Calculated properties

According to r2SCAN meta-GGA, Co15ReFe16 [Fm-3m, cubic] has a density of states within about 0.4 eV of the Fermi energy of 0.475 states/eV per atom, a spin polarisation of the electronic states near the Fermi level of -37.54 % and a maximum site-projected spin moment of 3.120 Bohr magnetons. At the DFT (PBEsol) level, CaTiO3(10-11) surface [R-3, rhombohedral] (17.4 Å thick) shows an ionisation energy of 5.04 eV. According to DFT (PBEsol), CaYCu2Ge2 [P-3m1, trigonal] has a min. optical phonon freq. at Γ (imag. as negative) of 33.01 1/cm. According to r2SCAN meta-GGA, a (100)-oriented film of Y8Ag2Ga (about 8 Å thick, orientation given in the ordered crystal's axes, with cadmium in place of the outermost silver) has a calculated electronic band gap of 0.00 eV. At the DFT (PBEsol) level, a (0001) film of Ag4Cu (about 11 Å thick ({111} on the underlying cubic axes), with Pd for the outermost Ag) shows a nearest-neighbor distance averaged over all atoms of 2.708 Å, a thickness t measured between outermost atomic centres of 8.710 Å and a substituent–host NN distance in the slab of 2.778 Å. According to DFT (PBEsol), Fr3CuAg2Sb2 [C2/m, monoclinic] has a conduction-band effective mass of 0.29 m₀. According to r2SCAN meta-GGA, Pd substituting for Co (next to 6 Co, 1 Mg and 7 Ti) in MgTi3Co4 [R-3m] (1 in 16) has a lattice parameter a of 4.235 Å, a lattice constant c of 20.75 Å, an average bond length at the dopant site (14 nearest neighbors) of 2.787 Å and a volume change per atom of 1.549 %. At the DFT (PBEsol) level, Lu4S3O4 [Amm2, orthorhombic] shows a formation energy of -2.90 eV/atom. At the PET-MAD-S 1.6 (machine-learned potential) level, Ta5Se4 [I4/m, tetragonal] shows a formation energy of -0.58 eV/atom. At the HSE06 hybrid DFT level, Si substituting for In in Zr2InN [P63/mmc] (1 in 8) shows a density of states within about 0.4 eV of the Fermi energy of 0.320 states/eV per atom. According to HSE06 hybrid DFT, LaBiO2Se(1 1 0) surface [P2_1/m, monoclinic] (10.3 Å thick) has a γ_surf of 0.52 J/m2. At the MS1 level, neutral C_B in MgB2C2 [Pnnm, orthorhombic] (60-atom supercell) (remark: doubtful: the moment doesn't fit the electron count, so bands are partly filled on this k-mesh) shows a calculated largest gap near EF of 0.998 eV and a calculated electronic gap between occupied and empty levels of 0.000 eV. According to r2SCAN meta-GGA, AgAu4In [C2] has an average volume per atom of 18.1 Å³/atom. At the DFT-LDA level, a neutral Te vacancy (site 5 of 6) in BiSb2GaTe6 [Cm] (30-atom cell, from the pure elements) (remark: doubtful: it includes the strain energy of another functional's geometry) shows a formation enthalpy of 1.31 eV. At the HISS level, FrNa2AsS4(1 0 0) surface [I-42m, tetragonal] (14.4 Å thick) shows a calculated Eg (direct) of 3.636 eV. At the DFT-LDA level, Zr5Fe4Rh [P4/mmm, tetragonal] shows a density of states within about 0.2 eV of the Fermi energy of 0.692 states/eV per atom, a spin polarisation of the electronic states near the Fermi level of 31.33 % and a maximum site-projected spin moment of 0.566 Bohr magnetons.